First-principles data

| Formula | Space group | System | Functional | Remark | κ_e(600 K) from paramagnetic DMFT [W m-1 K-1] |
|---|---|---|---|---|---|
| CuPtO2 | Pmmm | double counting: following, bands: r2scan, kelvin: 600 | r²SCAN+DMFT at 600 K | with mostly assumed scattering | 44.9 |
| Co2Ge | Pnma | - | r²SCAN+DMFT at 600 K with a fixed double counting | with mostly assumed scattering | 14.8 |
| InCo₂Nd₂ | Cmmm, No. 65 | - | r²SCAN+DMFT at 600 K with a fixed double counting | with mostly assumed scattering | 21.8 |
| Ga₂Co₃La | P6/mmm, No. 191 | - | r²SCAN+DMFT at 600 K with a fixed double counting | with mostly assumed scattering | 22.7 |